Simulation summary

r²SCAN predicts that BaIn2O6Sr in No. 225 (remark: doubtful: the cell and its end members may not have kept one structure) has an energy of mixing ΔE_mix (reference states: BaInO3 and SrInO3, both in space group Pm-3m) of 3.824 meV atom⁻¹.